{"formula": "a-InGaZnO (In:Ga:Zn = 3:1:2) with one O atom replaced by N", "case": "O site, original bond lengths 1.80 Å (Ga), 2.07 Å (In), 2.24 Å (In)", "xc": "DD-PBE0", "remark": "a learned potential made the glass; not checked against measurements, and a related check on crystals missed; a single hole may be bound too weakly; one site in one model", "effective electron correlation energy (U) [eV]": -0.36}
{"formula": "oxygen interstitial (O_i) in amorphous In-Ga oxide with In:Ga = 1:2", "case": "site forming a peroxide in charge state 0, one O bonded to Ga (1.95 Å) and In (2.20 Å), the other to Ga (2.02 Å) and In (2.17 Å)", "xc": "HSE06 (relaxed in HSE06)", "remark": "a learned potential made the glass; not checked against measurements, and a related check on crystals missed; one site in one model", "effective electron correlation energy (U) [eV]": -0.64}
{"formula": "oxygen interstitial (O_i) in amorphous Ga-Zn oxide with Ga:Zn = 1:5", "case": "where at net charge 0 the defect is a peroxide dumbbell, its two O ends bound to Zn at 2.03/2.04 Å and 1.90/2.16 Å respectively", "xc": "HSE06", "remark": "a learned potential made the glass; not checked against measurements, and a related check on crystals missed; a single hole may be bound too weakly; one site in one model", "effective electron correlation energy (U) [eV]": -0.19}
{"formula": "H interstitial near the amorphous Al₂O₃/amorphous InGaZnO₄ interface", "case": "host a-InGaZnO₄, depth from interface 1: 0.5 Å, bonded neighbors: 1 O at q = +1, 1 Ga and 1 Zn at q = -1", "xc": "r²SCAN", "remark": "one site in one model; the same calculation in HSE06 missed its lab check", "spacing of the (q/q−1) and (q+1/q) charge transition levels, U_eff = ε(q/q−1) − ε(q+1/q), at q = 0 [eV]": -4.10}
{"formula": "interstitial H near the a-SiO₂/a-InGaZnO₄ interface (model 2)", "case": "distance to interface 2 = 5.0 Å, in a-SiO₂, CN(O) = 1 at q = +1, CN(Si) = 1 at q = -1", "xc": "r²SCAN", "remark": "one site in one model; the same calculation in HSE06 missed its lab check", "spacing of the (q/q−1) and (q+1/q) charge transition levels, U_eff = ε(q/q−1) − ε(q+1/q), at q = 0 [eV]": -3.17}
{"formula": "H_i close to the Ge(001)–GeO₂ boundary", "case": "2.4 Å from interface 1 in a-GeO₂, bonded to 1 O for q = +1 and to 1 O for q = -1", "xc": "HSE06", "remark": "one site in one model; the H stays a proton, with its electrons on the stack's own atoms; its depth differs with its charge; this method missed its lab check", "spacing of the (q/q−1) and (q+1/q) charge transition levels, U_eff = ε(q/q−1) − ε(q+1/q), at q = 0 [eV]": 0.07}
{"formula": "interstitial O near the interface of amorphous HfO2 on amorphous InGaZnO4", "case": "3.9 Å into the amorphous HfO2 from interface 1, bonded to 3 Hf + 1 O at charge +2, bonded to 3 Hf at charge -2", "xc": "r²SCAN", "remark": "one site in one model; includes a wider rearrangement of the stack; the defect moves or rebonds away from this site; not converged with the cell's size; its depth differs with its charge; the same calculation in HSE06 missed its lab check", "spacing of the (q/q−1) and (q+1/q) charge transition levels, U_eff = ε(q/q−1) − ε(q+1/q), at q = -1 [eV]": -1.25}
{"formula": "interstitial O in amorphous InGaZnO4 (cooled at 270 K/ps)", "case": "at a site where it rests at charge 0 as a peroxide ion, with O bonded to In at 2.18 Å, In at 2.21 Å, and O bonded to In at 2.11 Å", "xc": "r²SCAN", "remark": "a learned potential made the glass; not checked against measurements, and a related check on crystals missed; a single hole may be bound too weakly; one site in one model", "effective electron correlation energy (U) [eV]": -0.63}
{"formula": "interstitial O in amorphous In-Zn oxide (In:Zn = 5:1)", "case": "at a site where it rests at charge 0 as a peroxide ion, with O bonded to In at 2.11 Å, In at 2.17 Å, and O bonded to In at 2.12 Å, In at 2.16 Å", "xc": "HSE06 (relaxed in HSE06)", "remark": "a learned potential made the glass; not checked against measurements, and a related check on crystals missed; one site in one model; includes a lasting rearrangement of the glass; a lower form of another sort isn't counted", "effective electron correlation energy (U) [eV]": -1.67}
{"formula": "Si dangling bond backed by two C and one N near the nitrided SiO₂/4H-SiC(112̄0) interface", "case": "Δz = 0.7 Å into 4H-SiC from interface 1", "xc": "HSE06", "remark": "one site in one model; this method failed its lab check", "spacing of the (q/q−1) and (q+1/q) charge transition levels, U_eff = ε(q/q−1) − ε(q+1/q), at q = 0 [eV]": 1.37}
{"formula": "missing O atom near the interface of amorphous ZrO₂ with amorphous Al₂O₃", "case": "site in the amorphous ZrO₂ film, 3.1 Å off interface 2, CN = 2 (Zr)", "xc": "HSE06", "remark": "one site in one model; not converged with the cell's size; a lower structure may be missing; this method missed its lab check", "spacing of the (q/q−1) and (q+1/q) charge transition levels, U_eff = ε(q/q−1) − ε(q+1/q), at q = +1 [eV]": 0.49}
{"formula": "a Si dangling bond (backed by two Si and one O) near the interface of SiO2 on Si(001) (model 3)", "case": "0.8 Å into the Si from interface 2", "xc": "TASK", "remark": "one site in one model; the same calculation in HSE06 failed its lab check", "spacing of the (q/q−1) and (q+1/q) charge transition levels, U_eff = ε(q/q−1) − ε(q+1/q), at q = 0 [eV]": 0.93}
{"formula": "near-interface O vacancy in Si₂N₂O/Si(001)", "case": "site in the amorphous Si₂N₂O film, 2.3 Å off interface 2, CN = 2 (Si)", "xc": "HISS", "remark": "one site in one model; includes a wider rearrangement of the stack; the same calculation in HSE06 missed its lab check", "spacing of the (q/q−1) and (q+1/q) charge transition levels, U_eff = ε(q/q−1) − ε(q+1/q), at q = +1 [eV]": -0.96}
{"formula": "N_O defect in a-In-Zn-O (In/Zn = 1/3)", "case": "avg. over sites", "xc": "HSE06 (relaxed in HSE06)", "remark": "a learned potential made the glass; not checked against measurements, and a related check on crystals missed", "effective electron correlation energy (U) [eV]": -0.17}
{"formula": "N_O defect in a-In-Zn-O (In/Zn = 1/2)", "case": "at an O site originally bonded to Zn at 1.93 Å, Zn at 2.07 Å, Zn at 2.07 Å, Zn at 2.15 Å, Zn at 2.16 Å", "xc": "HSE06", "remark": "a learned potential made the glass; not checked against measurements, and a related check on crystals missed; a single hole may be bound too weakly; one site in one model", "effective electron correlation energy (U) [eV]": -0.37}
{"formula": "oxygen interstitial (O_i) in amorphous In-Ga oxide with In:Ga = 2:1", "case": "site hosting a peroxide anion at net defect charge 0, cation–O distances 1.98 Å (Ga) and 2.26 Å (In) for one atom, 2.22 and 2.24 Å (both In) for the other", "xc": "HSE06", "remark": "a learned potential made the glass; not checked against measurements, and a related check on crystals missed; a single hole may be bound too weakly; one site in one model", "effective electron correlation energy (U) [eV]": -0.84}
{"formula": "H interstitial near the amorphous Al₂O₃/amorphous InGaZn₄O₇ interface", "case": "distance to interface 1 = 2.2 Å, in a-InGaZn₄O₇, CN(O) = 1 at q = +1, CN(Ga) = 2 at q = -1", "xc": "r²SCAN", "remark": "one site in one model; the same calculation in HSE06 missed its lab check", "spacing of the (q/q−1) and (q+1/q) charge transition levels, U_eff = ε(q/q−1) − ε(q+1/q), at q = 0 [eV]": -3.37}
{"formula": "molecular O₂ trapped interstitially in an amorphous In/Ga/Zn oxide, In:Ga:Zn = 1:3:2", "case": "site next to a void, relaxing at q = 0 to triplet O₂ with no O–metal bonds", "xc": "DD-PBE0", "remark": "a learned potential made the glass; not checked against measurements, and a related check on crystals missed; one site in one model", "effective electron correlation energy (U) [eV]": -0.17}
{"formula": "H_i close to the Si(001)–Si₃N₄ boundary", "case": "bonded to 1 N (charge +1) or 1 Si (charge -1), 0.5 Å into Si from interface 1", "xc": "TASK", "remark": "one site in one model; the H stays a proton, with its electrons on the stack's own atoms; its depth differs with its charge; the same calculation in HSE06 missed its lab check", "spacing of the (q/q−1) and (q+1/q) charge transition levels, U_eff = ε(q/q−1) − ε(q+1/q), at q = 0 [eV]": -0.79}
{"formula": "a-InGaZnO (In:Ga:Zn = 2:2:1) with one O atom replaced by N", "case": "on a threefold-coordinated O site with In neighbors at 2.05, 2.07 and 2.14 Å in the pristine host", "xc": "HSE06", "remark": "a learned potential made the glass; not checked against measurements, and a related check on crystals missed; a single hole may be bound too weakly; one site in one model", "effective electron correlation energy (U) [eV]": -0.30}
{"formula": "trivalent silicon defect bonded to three Si atoms near the interface of HfO₂/SiO₂ on Si(001)", "case": "depth 0.6 Å in the Si, upper (001) face against SiO₂, interface 1", "xc": "HSE06", "remark": "one site in one model; this method failed its lab check", "spacing of the (q/q−1) and (q+1/q) charge transition levels, U_eff = ε(q/q−1) − ε(q+1/q), at q = 0 [eV]": 0.83}
{"formula": "interstitial O in amorphous In-Ga-Zn oxide (In:Ga:Zn = 2:1:2)", "case": "at a site where it rests at charge 0 as a peroxide ion, with O bonded to Ga at 2.05 Å, In at 2.24 Å, and O bonded to Ga at 1.91 Å, In at 2.21 Å", "xc": "HISS", "remark": "a learned potential made the glass; not checked against measurements, and a related check on crystals missed; a single hole may be bound too weakly; one site in one model", "effective electron correlation energy (U) [eV]": -0.63}
{"formula": "N on O's site in amorphous Ga-Zn oxide (Ga:Zn = 5:1)", "case": "at an O site originally bonded to Ga at 1.81 Å, Ga at 1.84 Å, Zn at 2.08 Å", "xc": "HSE06", "remark": "a learned potential made the glass; not checked against measurements, and a related check on crystals missed; a single hole may be bound too weakly; one site in one model", "effective electron correlation energy (U) [eV]": 0.34}
{"formula": "N on O's site in amorphous In-Ga-Zn oxide (In:Ga:Zn = 10:1:1)", "case": "at an O site originally bonded to In at 2.09 Å, In at 2.15 Å, In at 2.26 Å, In at 2.42 Å", "xc": "r²SCAN", "remark": "a learned potential made the glass; not checked against measurements, and a related check on crystals missed; a single hole may be bound too weakly; one site in one model; includes a lasting rearrangement of the glass", "effective electron correlation energy (U) [eV]": -0.07}